Computed values

LaScAl2O6 (R32) by WC -> mean electron mass 2.09 electron masses
AuCl<sub>4</sub>In (C2/m) by rVV10 (remark: doubtful: it includes the strain energy of another functional's geometry) -> energy of formation -0.82 eV per atom
GaIn5N6 (P-6m2) by PBEsol -> volume 14.2 Å³ per atom
Hf<sub>3</sub>N<sub>6</sub>Nb<sub>2</sub>Si (P-3m1) by PBEsol -> density of states within about 0.4 eV of the Fermi level 0.334 states/eV per atom
Al<sub>2</sub>GaP<sub>3</sub> (P3m1), -1% equibiaxial strain in (11-20) by PBEsol -> mean electron mass 0.34 electron masses
titanium(II) telluride (Fm-3m) by SevenNet-0 (machine-learned potential) (remark: not the ground state) -> energy relative to the NiAs type structure 153.0 meV/atom
CdO<sub>6</sub>Sn<sub>2</sub>Zn (R3) by PBEsol -> lattice constant a 5.406 Å, lattice constant c 14.39 Å, density 6.993 g/cm³, mean distance to the nearest neighbour 2.061 Å
Co<sub>3</sub>Li<sub>2</sub>O<sub>8</sub>Ta (R-3m), +2% strain applied along the [0001] axis by PET-MAD-S 1.6 (machine-learned potential) -> volume 9.7 Å³ per atom
3C-carborundum (F-43m), ε = +1.5% along [110], all other strain components zero by PET-MAD-S 1.6+D3(BJ) (machine-learned potential) -> energy relative to the unstrained cell 3.275 meV/atom, uniaxial stress, positive in tension 6.819 GPa
Hf<sub>2</sub>MoNbO<sub>8</sub> (Amm2) by PET-OMat-S (machine-learned potential) -> volume 10.9 Å³ per atom
rock-salt lutetium monosulfide (Fm-3m) by PBEsol -> density of states within about 0.2 eV of the Fermi level 0.400 states/eV per atom, mean Fermi velocity 9.822 10⁵ m/s, shear modulus (Hill average) 50.04 GPa, Young's modulus (Hill average) 130.9 GPa, elastic constant C11 291.4 GPa, elastic constant C12 24.81 GPa
GeTe<sub>3</sub>Zn<sub>2</sub> (P3m1) by PET-OMAD-S (machine-learned potential) (remark: doubtful: it includes the strain energy of another functional's geometry) -> energy of formation -0.18 eV per atom